DFT-PBEsol run on Pb3S2Se (space group #71) finished: cell volume per atom = 26.6 A^3/atom